First-principles data

Task: estimate the PBEsol+D3(BJ) result for As4Se3Te3 [Cm].
Answer: calculated VBM–CBM gap 0.27 eV
Measurements on As2Se1.5Te1.5 (alloy, amorphous) find an optical gap of 0.94 eV (optical absorption edge).

Q: What does r²SCAN give for Al3NP2 [P-4m2, #115] (remark: without LO-TO splitting)?
A: The top zone-centre optical mode is 603 cm⁻¹.

Q: What does r²SCAN give for Cu2SiSTeSe [P21] (remark: doubtful: two programs disagree under PBEsol)?
A: The conduction-band effective mass is 0.54 m_e.

Q: What does r²SCAN give for RhPdZnAl [P4mm, #99] (ε_[110] = +1.5%, uniaxial)?
A: The atomic volume is 13.7 A^3/atom.

Q: What does r²SCAN give for LaAuPd2 [R3m, #160]?
A: The atomic volume is 21.6 A^3/atom.

Q: What does PET-MAD-S 1.6 (machine-learned potential) give for BaClBr [P4/nmm, #129]?
A: The Tr(κ_L)/3 at 300 K is 1.864 W m-1 K-1, the lattice thermal conductivity perpendicular to the c axis at 300 K is 1.972 W m-1 K-1, the lattice contribution to the c-axis thermal conductivity at 300 K is 1.646 W m-1 K-1 and the lattice thermal conductivity (κ_xx + κ_yy + κ_zz)/3 at 300 K with one isotope per element is 1.871 W m-1 K-1.

Task: estimate the PET-OMat-S (machine-learned potential) result for W3Mo3Al2C4 [P-3m1, #164].
Answer: minimum optical phonon frequency ω_min at the Γ point (imaginary modes negative) 46.66 cm⁻¹

Task: estimate the GGA-PBEsol result for Ti2In2N [R-3m].
Answer: elastic stiffness coefficient c33 231.8 GPa, elastic stiffness coefficient c44 49.71 GPa, isotropically averaged Drude plasma energy 3.815 eV, in-plane Drude plasma frequency 4.339 eV, Drude plasma frequency for light polarized along c 2.451 eV and orientation-averaged ρλ product 17.03 10⁻¹⁶ Ω m²